| Formula | Space group | System | Method | Remark | Result |
|---|---|---|---|---|---|
| gas-phase reaction SiCl(CH₃)₃ + PH₃ → CH₃Si(CH₃)₂PH₂ + HCl | - | - | transition-state theory with Eckart tunneling on ωB97M-V//ωB97X-D3(BJ) | this method missed its lab check on rates | log10 of the rate constant in cm³ molecule⁻¹ s⁻¹ (100 °C, high-pressure limit) -35.9; log10 of the rate constant in cm³ molecule⁻¹ s⁻¹ (200 °C, high-pressure limit) -31.1; log10 of the rate constant in cm³ molecule⁻¹ s⁻¹ (300 °C, high-pressure limit) -27.9; log10 of the rate constant in cm³ molecule⁻¹ s⁻¹ (400 °C, high-pressure limit) -25.6 |
| As₂Se₃ (arsenic(III) selenide) | C2/m | I_Se defect, 4i Wyckoff site, 3 As neighbours, mean distance 2.58 Å | r²SCAN+rVV10 | - | Bader charge of the I atom (defect charge +1) -0.20 e; Bader charge of the I atom (defect charge -1) -0.28 e |